DFT results

NbAs (space group I41md), free-standing 2.95 nm thick (001) film, 20 atomic layers, unlike faces with the top one Nb-terminated, with 8.3 H atoms/nm² adsorbed in an ordered layer on the top face
functional: r²SCAN
remark: magnetic here, unlike the bulk, perhaps spuriously; not relaxed again in its lowest spin state
H height above the topmost atom of the film: 1.15 Å
closest contact distance from adsorbed hydrogen to any niobium atom: 2.08 Å